Calculated properties

crystal; symmetry; case; theory; mean atomic volume [A^3/atom]
Ruddlesden-Popper Rb3Cd2Cl7; -; -; HSE06; 30.7
Nb2MoZn; P4/mmm; -2.25% uniaxial strain along [110]; PBEsol; 15.9
Mg2Y2Au2AgZn; P-4m2; -; r2SCAN+SOC; 20.3
Pb2MgI6; P-31m; -; rev-vdW-DF2; 42.0